crystal  functional  remark  thermochemical threshold energy at 0 K [eV]
gas-phase dissociative electron attachment e⁻ + TiF2(NMe2) → TiF2⁻ + NMe2  CCSD(T)//ωB97X-D3(BJ)  not checked against measurements  2.81
gas-phase dissociative electron attachment e⁻ + HfF3(NMe2) → HfF2(NMe2) + F⁻  CCSD(T)//ωB97X-D3(BJ)  not checked against measurements  3.55
process AsFBr2(g) + e⁻ → AsFBr(g) + Br⁺(g) + 2e⁻  ωB97M-V//ωB97X-D3(BJ)  not checked against measurements  14.31
gas-phase dissociative electron attachment e⁻ + SnMe3(SMe) → SnMe3 + SMe⁻  PBE0-D3(BJ)//ωB97X-D3(BJ)  not checked against measurements  1.34